Calculated properties

HSE06 predicts that a UB₂C(001) slab [Pmma] (12.2 Å slab) has a density of states within about 0.2 eV of the Fermi level of 0.590 states/eV per atom.

LDA predicts that Si substituting for Al in In3AlAs2Sb2 [C2] (1 in 5) (remark: doubtful) has a substitution energy of 1.12 eV.

WC gives substitutional In on the Ga site (2-fold site) in FeGa₅ [I4/mcm] (substituted fraction x = 1/20) a density of states within about 0.4 eV of the Fermi level of 0.611 states/eV per atom.

PBEsol gives Cs₂K₃CuBi₂ [R3m] an electron effective mass of 0.14 electron masses.

PBEsol predicts that Sc3Se [P1] (remark: doubtful: it relaxed to a cell whose proportions differ from the given one's by over 8%) has a density of states within about 0.4 eV of the Fermi level of 1.191 states/eV per atom.

PBEsol gives a NdSF(001) slab [P4/nmm] (6.8 Å slab) a surface energy of 0.60 J/m².

BLYP gives a neutral Zn vacancy in MgAg5Zn2 [I4/mcm] (32-atom cell) a density of states within about 0.4 eV of the Fermi level of 0.281 states/eV per atom.

HSE06 predicts that BaTb₂PdO₅ [P4/mbm] has a calculated gap between filled and empty levels of 3.911 eV and a largest spin moment on one atom of 5.886 μB.